Within CCSD(T) embedded in RPA+, H migration by the interstitial mechanism in WS2 (bulk 2H, charge +1) (remark: The program warned of gap_may_close; The region's orbitals weren't clearly set apart from the rest in both structures, so the two regions may not be alike; The program warned of embedding_orbital_count_uncertain and gap_may_close; this method missed its lab check) is found to have a barrier height for (0 0 1) in-plane migration of 0.33 eV.
Within DFT-r2SCAN, the (110) surface of AuSc3O6 (P-1) (ending in O over O and O, from the bulk band edges) is found to have an ionization potential (IP) of 6.65 eV.
Within DFT-r2SCAN, a random mixed crystal of Au₀.₇₄₆Rh₀.₂₅₄ (Fm3̄m, cubic) is found to have an atomic volume of 16.5 Å^3/atom.
Within DFT-HSE06, B replacing Si in silicon diselenide (SiSe₂) (P2₁/c, monoclinic) (site multiplicity 4, Wyckoff letter e, coordinates 0.16 0.15 0.28) (remark: further charges may be stable) is found to have a transition level ε(0/1−) measured from the VBM of 0.75 eV and a transition level ε(0/1−) measured down from the CBM of 2.33 eV.
Mg replacing La in LaV₃O₉ (P2₁/m, monoclinic) (growth conditions giving the lowest defect formation energy) was studied in r²SCAN with HSE06 band edges (remark: further charges may be stable), where its defect formation energy of the +1 charge state for E_F at the valence band edge equals 1.54 eV and its defect formation energy of the -1 charge state for E_F at the valence band edge equals 4.27 eV.
N replacing O in Y₄Ga₂O₉ (P2₁/c, monoclinic) (site multiplicity 4, Wyckoff letter e, coordinates 0.32 0.73 0.39) was studied in r²SCAN with HSE06 band edges, where its transition level ε(3+/2+) measured from the VBM equals 1.09 eV, its transition level ε(3+/2+) measured down from the CBM equals 4.24 eV, its transition level ε(0/1−) measured from the VBM equals 2.25 eV and its transition level ε(0/1−) measured down from the CBM equals 3.08 eV.
Within DFT-HSE06, a H interstitial in KAu(IO₃)₄ (C2, monoclinic) (remark: further charges may be stable) is found to have a transition level ε(1+/0) measured from the VBM of 2.73 eV and a transition level ε(1+/0) measured down from the CBM of 1.01 eV.
Within r²SCAN with HSE06 band edges, a vacant Zn site in MgZn₃Se₄ (P4̄3m, cubic) is found to have an E_ZPL (electron capture, initial charge -1) of 1.37 eV, a reorganisation energy λ for electron capture by a centre of charge -1 of 0.45 eV, an average vibrational quantum for electron capture by a centre of charge -1 of 22 meV, a lower bound on the Huang–Rhys factor S for electron capture in charge state -1 of 20.1, a classical barrier for nonradiative electron capture in the -1 charge state of 0.47 eV and an emission peak energy for radiative electron capture in charge state -1 of 0.92 eV.